(11-20) NiAs-type ScTe surface in P63/mmc, 14.1 Å thick film; HSE (remark: doubtful: it includes the strain energy of another functional's geometry); γ_surf: 0.73 J m-2
Sn2SbSe4 in Fdd2, (100) surface, 3.5 Å film; rMS-RPBEl (remark: doubtful: it includes the strain energy of another functional's geometry); γ_surf: 0.13 J m-2
Hf2Nb3TiC6 in C2/m, (100) surface, 9.5 Å film; HSE (remark: doubtful: it includes the strain energy of another functional's geometry); γ_surf: 3.72 J m-2
(101) tetragonal AlMn surface in I41/amd, 6.6 Å thick film; PBEsol+SOC; γ_surf: 2.47 J m-2
(001) orthorhombic Mo3Nb2Ta surface in Pmma, 9.6 Å thick film; SevenNet-0 (machine-learned potential); γ_surf: 2.81 J m-2
(100) monoclinic GaAgRbF6 surface in C2, 5.7 Å thick film; GGA-PBEsol; γ_surf: 0.28 J m-2
(110) tetragonal Hf2CN surface in P4/nmm, 11.4 Å thick film; r²SCAN; γ_surf: 1.76 J m-2
(100) tetragonal MoTa surface in P4/nmm, 9.6 Å thick film; SevenNet-l3i5 (machine-learned potential); γ_surf: 2.72 J m-2